otherwise clean Si(001)-2x1 strained in plane by −3.0%, reaction SiH2Cl* → SiH2* + Cl* (decomposition of an adsorbed fragment; the group's Cl moves to a surface Si atom that is three or more bonds from its site, and its Si atom bonds to a surface Si atom that is two bonds from its site) at the two atoms of one dimer (Si-SiH2Cl and Si-Cl), 2.22 nm² slab cell / r2SCAN+rVV10 (remark: not checked against measurements; a state with two lone dangling bonds may have a lower, spin-polarized form) / reaction energy (ΔE_rxn) -0.61 eV
N₂O/α-cristobalite SiO₂(101), single-silanol density 4.9 nm⁻², molecular adsorption, coverage 0.61 nm⁻² / r2SCAN+rVV10 / surface distortion energy 0.06 eV / E_def(adsorbate) 0.00 eV / interaction energy of the deformed adsorbate and surface -0.34 eV / E_c^nl contribution to E_ads -0.13 eV / change in vibrational zero-point energy (ZPE) due to adsorption 0.02 eV / highest harmonic ν̃ of the adsorbate 2360 cm^-1
clean (111) surface of platinum, Ru atom (in C8H10O2Ru; bonded to 6 C, and to Pt of the surface) of the adsorbed product of the step Ru(dmbd)(CO)3 → Ru(dmbd)(CO)2* + CO* (dmbd = 2,3-dimethylbutadiene), areal coverage of 0.94 per square nanometer / r2SCAN on r2SCAN+rVV10 geometries (remark: the program warned about the relaxation's electronic state; the product may have lower forms) / ground-state QTAIM charge of Ru 0.67 e / final-state Bader charge of Ru, including the core-hole charge 0.28 e / Bader electron gain ΔN of the adsorbate in response to core ionization (overestimates the transferred charge) 1.03
amorphous InGaZnO4, O atom (bonded to 1 In, 1 Ga and 1 Zn; 3.88 Å from the defect) at an O vacancy (charge 0; the missing O was bonded to 1 Ga and 3 Zn; nearest metals Ga at 1.5 Å, Zn at 1.5 Å, Zn at 2.6 Å, Zn at 2.7 Å and Ga at 3.6 Å) / LAK on r2SCAN geometries (remark: such values missed their lab check; a learned potential made the glass) / ¹⁷O C_Q 4.90 MHz
Si–O bond cleavage in SiF₃-OSiH₃ (SiO₂ cluster model) by OH⁻ and N(CH₃)₄⁺ in aqueous solution, 3 extra explicit H2O, [preassociated etchant] = 1 M, associative mechanism / PBE0-D3(BJ)/SMD//B3LYP-D4 (remark: this method missed its lab check) / Gibbs free energy barrier at 25 °C (largest rise from the reactants or any preceding minimum) 68.9 kJ/mol / log₁₀(k_TST/s⁻¹) per bond (25 °C, [preassociated etchant] = 1 M) 0.7
CuI(110), reaction Cu* + I* + 2 CO(g) → Cu vacancy + CuI(CO)2(g) at a top Cu atom (originally bonded to 3 I), 1.52 nm² cell / RPBE//r2SCAN+rVV10 (remark: not checked against measurements; includes a rearrangement of the surface; the vacancy's form may be peculiar to r2SCAN+rVV10) / total reaction energy per atom removed -0.30 eV
SiON wet-etch step in which HF cleaves the Si-N bond of the model cluster Si(OSiH₃)₃-NHSiH₃ in water, 3 extra explicit H2O, [etchant] = 1 M, associative alternative to the lowest pathway found / ωB97M-V/C-PCM//B3LYP-D4 (remark: this method missed its lab check; ωB97M-V's Si-N barriers are far below those from measured etch rates) / Gibbs free energy barrier at 25 °C (largest rise from the reactants or any preceding minimum) 70.1 kJ/mol
beta-Si₃N₄, point defect Se_N, at the N site with 3 Si neighbors (average distance 1.74 Å), spin moment 0 μB in the +1 charge state and 1 μB in the 0 charge state, with the 0 charge state in a metastable structure / HISS (remark: one charge is never the lowest (negative U)) / mass-weighted lattice relaxation ΔQ between the +1 and 0 charge states 2.05 amu^½ Å / maximum ionic displacement between the +1 and 0 charge states 0.21 Å
W (space group Im-3m, cubic), point defect Iᵢ, energetically most favorable site, I–W coordination number 9, host W moved off regular sites, I supplied by HI releasing H₂ / r2SCAN meta-GGA (remark: not checked against measurements; the small cell strains the interstitial, raising its energy) / solution energy without ZPE correction 14.81 eV / solution energy E_sol including zero-point energy 14.84 eV
rutile TiO₂, point defect Al_Ti, charge +1, spin 1, about Cs symmetry, nucleus: Al with 6 O at 1.87 to 1.95 Å, part of the defect, 1.95 Å from the atom with the most spin / DD-PBE0 on HSE06 geometries / spin-up minus spin-down electron count in the atom's Voronoi cell -0.012 electrons
clean TiN(100) versus amorphous Al₂O₃ with a surface OH density of 7.2 per nm², initial uptake of tricarbonyl(cycloheptatriene)molybdenum after the inhibitor butanal (100 Pa; a layer with a one-molecule gap in each cell wherever it stays), precursor supplied at 10 Pa / transition-state theory on r2SCAN+rVV10 (no better than guessing on published processes) (remark: this method missed its lab check on sticking probabilities; first steps on ideal surfaces, not a film's selectivity; one patch of a glass that a learned potential made; the slab has a lower form; this approach missed its lab check on selectivity; uptake on Al2O3 is rough; uptake on TiN(100) is rough) / log10 of the uptake rate on TiN(100) over that on Al₂O₃ at 150 °C -12.2 / log10 of the uptake rate on TiN(100) over that on Al₂O₃ at 250 °C -9.5 / log10 of the uptake rate on TiN(100) over that on Al₂O₃ at 350 °C -7.8
Ag adatom on a free-standing 1H-MoS₂ monolayer with a single top-side S vacancy, biaxially stretched by 2%, saddle-point geometry for through-sheet diffusion / r2SCAN+rVV10 / h above the central plane of the sheet -1.69 Å / atoms-in-molecules (AIM) charge on Ag 0.29 e / m_Hirshfeld(Ag) 0.01 μB / spin moment of the whole cell (N↑ − N↓) 1 μB / shortest Ag-S distance 2.26 Å / shortest Ag-Mo distance 2.67 Å
HfO2 (space group Pca21), Si on Hf's site next to a vacancy of O, in its lowest form at each charge / r2SCAN meta-GGA (remark: its two charges lie on unlike sites or axes; not checked against measurements) / trap level E_t − E_v (+1/0) 3.56 eV / pressure coefficient of ε(+1/0) − E_V 64 meV/GPa / pressure coefficient of the depth of the (+1/0) charge transition level below the conduction band edge -53 meV/GPa
reaction Mo(CH2CHCH2)Cp(CO)2* → Mo(cyclo[CCHCHCHCH])(CH2CHCH2)(CO)2* + H* on Mo(111) / RPBE//rev-vdW-DF2 (remark: this method puts whole depositions too far uphill) / surface reaction energy ΔE, each adsorbate in its own cell -1.22 eV
wurtzite-structure AlN with 8.33% of its cation sites occupied by Sb, stress-free, Al₄₄Sb₄N₄₈ SQS supercell, one configuration / DFT-LDA / v_L along c at constant D 9.59 km/s
Ru(0001), with a quarter layer of O in hcp hollows (2×2), Hf atom (bonded to 4 I, and to O and 2 Ru of the surface) of intact adsorbed HfI4, coverage 0.99 per nm² / RPBE ΔSCF on r2SCAN+rVV10 geometries (remark: its lab check passed, but had no case like this; partly dissociated, with a bond stretched by over 18%; its calibration, in a metal, may not carry over; a bond of the surface opens; less sure for a transition metal in a compound) / Hf 4f7/2 core-level binding energy (CLBE, Fermi-level reference, aligned to one measured peak) 15.42 eV
the reaction Al(C2H5)2(Cp)* → Al(C2H5)2* + (Cp)* on Al/Ni-terminated NiAl(110) / RPBE//rev-vdW-DF2 (remark: no saddle was found on the path) / E_max(proposed path) − E(gas-phase reactant) 0.60 eV
cubic BAs (space group F-43m, cubic), point defect Cr_B, within the relaxation time approximation at 300 K, 1 × 10^20 defects per cm^3, each with charge +1 and 2 unpaired electrons, no scattering by free carriers / HSE06 (partly with r2SCAN force constants) + T-matrix and Boltzmann transport (remark: the same calculation in r2SCAN missed its lab check on dopants that give free carriers; leaves out scattering by the defect's spin or reorientation; from a small supercell, whose images affect the defect strongly) / vibrational frequency below which modes carry 50% of the phonon heat flux 3.4 THz / MFP at the 50% point of the phonon thermal conductivity accumulation function 170 nm
gas-phase dissociation MoO2Cl(OEt) → MoOCl(OEt) + O / B2GP-PLYP-D3(BJ)//ωB97X-D3(BJ) (remark: not checked against measurements) / bond dissociation energy D_0 6.64 eV
an As dangling bond (backed by one As, one Ga and one In) near the interface of Al2O3 on As-terminated In0.5Ga0.5As(001), 1.4 Å into the In0.5Ga0.5As from interface 2, the lower As-terminated (001) face of In0.5Ga0.5As against Al2O3, total charge 0, reaction: among the atoms of As• + HF, a step that breaks As-H and forms As-H / LC-ωPBE + transition-state theory with a kT/h prefactor (remark: one path at one site in one model; a more direct path may be much lower; the dangling bond's spin starts on another atom; more than one step, with one saddle converged; not checked against measurements) / lg(k_f/s⁻¹), ZPE-corrected, at 125 °C -22.6 / lg(k_f/s⁻¹), ZPE-corrected, at 400 °C -7.9
gas-phase reaction SiCl(CH3)3 + Si(OH)(NH2)3 → Si(CH3)3(OSi(NH2)3) + HCl, second reactant: a molecular model of a silanol on nitride; surface modeled: silicon nitride / ωB97X-D3(BJ) / Δ_rS(298 K, 1 bar) -28.0 J/(mol K) / ZPE correction to ΔH_rxn -9.3 kJ/mol
cubic Y2O3 (space group Ia-3), N on O's site, charge 0, spin 1/2, about C1 symmetry, nucleus: Y with 5 O at 2.26 to 2.32 Å and 1 N at 2.29 Å, 2.29 Å from the atom with the most spin / HSE06 hybrid DFT / spin-up minus spin-down electron count in the atom's Voronoi cell -0.006 electrons / PAW-sphere s spin population of the atom -0.002 electrons / p-orbital spin population in the atom's PAW sphere -0.005 electrons / d contribution to the site's PAW-sphere spin magnetisation -0.007 electrons / f-orbital spin population in the atom's PAW sphere 0.002 electrons
β-Ga₂O₃ (space group C2/m, monoclinic), point defect Cu_Ga, gallium site having 6 oxygen neighbours, mean distance 2.00 Å, excess of spin-up over spin-down worth 2 μB at charge 0 and 1 μB at charge -1 / DD-r2SCAN (remark: such values missed their lab check) / E_rel (q = 0, from the q = -1 geometry) 1.04 eV / electron–phonon coupling strength (Huang–Rhys factor) in charge state 0, from the geometry of charge state -1 20 / effective harmonic phonon energy of the q = 0 potential energy curve in the 0/-1 configuration coordinate diagram 47 meV / E_rel (q = -1, from the q = 0 geometry) 1.10 eV / electron–phonon coupling strength (Huang–Rhys factor) in charge state -1, from the geometry of charge state 0 22 / effective harmonic phonon energy of the q = -1 potential energy curve in the 0/-1 configuration coordinate diagram 43 meV
a-Al₂O₃ with OH coverage of 7.2 nm⁻², surface O atom (bonded to Al, and to N of the adsorbate; 0.6 Å below the adsorbate-free surface's top heavy atom) beside reacted NH (turned into NH2 (with H from the slab, on O)), areal coverage of 0.90 per square nanometer / r2SCAN ΔSCF on r2SCAN+rVV10 geometries (remark: one small patch, and a learned potential made the glass; the surface is metastable, as it has a lower form; other products may be lower) / O 1s core ionization energy (relative to the vacuum level of the surface with no adsorbate, calibrated using one experimental peak) 536.88 eV / O 1s binding energy shift relative to the substrate peak 0.85 eV / O 1s CLS in the initial-state approximation, relative to the substrate peak 0.24 eV / relaxation contribution to the O 1s chemical shift with respect to the substrate peak 0.61 eV
La on Zr's site in a stack of monoclinic ZrO₂(010) between TiN(001) electrodes with 5.5 more O per nm², interface 1, 2.8 Å from the electrode's outermost plane, site with 7 O neighbours, 9.2×10¹³ per cm² / LAK (remark: one site in one model; includes a wider rearrangement of the stack; another form of the defect shifts it differently; only its sign was checked against measurements) / ΔΦ_B,n (> 0 when the effective work function increases) 0.25 eV
Cl-covered Nb(110) (0.8 Cl atoms per nm² on the terrace), etch step *NbO + *Cl → NbOCl(g) (the Nb is an adatom, and takes Cl from the terrace), lateral cell area of 1.23 nm² / transition-state theory on RPBE//r2SCAN+rVV10 (remark: not checked against measurements; its electronic state is in doubt; the products lie above the transition state; the saddle may be that of another motion) / lg(k/s⁻¹) for passage over the barrier at 25 °C 6.6 / lg(k/s⁻¹) for passage over the barrier at 250 °C 9.2 / lg(k/s⁻¹) for passage over the barrier at 600 °C 10.6
amorphous oxide of In and Ga in the atomic ratio 2:1, O atom (bonded to 3 In and 1 Ga at 2.05 to 2.24 Å), defect-free, melt-quenched sample 1 / LAK on r2SCAN geometries (remark: such values missed their lab check; a learned potential made the glass) / ¹⁷O C_Q -1.82 MHz
removal of one oxygen atom from an isolated SeOF₂ molecule to leave SeF₂ / ωB97M-V//ωB97X-D3(BJ) (remark: not checked against measurements) / bond dissociation energy D_0 4.40 eV
bare Cu(111), ordered monolayer of the amine C10H6F17N (R-NH2 → RNH2*, R = 1H,1H,2H,2H-perfluorodecyl), 2.6 molecules per nm², 1 per cell / rev-vdW-DF2 (remark: this kind of calculation missed its lab check; such tilts were far too large) / cant angle of the chains from the surface normal 49 deg
ZrCp(NMe2)3 adsorbed on TiN(111), with a full layer of O in the places of the next N, coverage 0.68 per nm², intact / r2SCAN+rVV10 (remark: an idealized termination; a bond of the surface opens) / surface distortion energy 1.48 eV / E_def(adsorbate) 0.76 eV / interaction energy of the deformed adsorbate and surface -4.34 eV / E_c^nl contribution to E_ads -0.74 eV
gaseous CoI2, name: cobalt diiodide / ωB97X-D3(BJ) / Co–I distance (center to ligand) 2.404 Å / iodine–cobalt–iodine angle 180 deg
the aqueous equilibrium [Co(H2O)6]³⁺ + HPO4²⁻ ⇌ [Co(HPO4)(H2O)5]⁺ + H2O, ligand, in any protonation state: phosphate / DLPNO-CCSD(T)/CBS//B3LYP-D4 plus ωB97M-V/SMD solvation with no outer waters (remark: the same calculation in ωB97M-V/SMD missed its lab check; the method's mean absolute error on like measurements is 9.5 log units) / base-10 logarithm of the binding constant K at 25 °C 28.8